Simulation summary

A neutral vacancy on the gold sublattice (site 1 of 4) in Pt2PdAu9 [No. 123] (24-atom cell, from the pure elements) was studied in TM (remark: doubtful: it includes the strain energy of another functional's geometry), where its formation enthalpy equals 1.50 eV.
Within r2SCAN meta-GGA, a (010) slab of ScBi3S6 [No. 11] (7.7 Å film) is found to have a calculated band gap of 1.53 eV.